First-principles data

[optB88-vdW//rev-vdW-DF2] metal–ligand bond scission in the adsorbed Ru(acac)3 precursor giving surface-bound Ru(acac)2 and acac species on Ru(10-15), acac: acetylacetonate (remark: the same calculation in rev-vdW-DF2 missed its lab check; the barrier may be too low, as DFT didn't follow the whole path; the barrier may be far too high, as the path may not begin at the reactant's lowest pose): intrinsic activation energy of the surface step, from the adsorbed reactant = 0.75 eV, saddle-point energy with respect to the gaseous reactant = -4.88 eV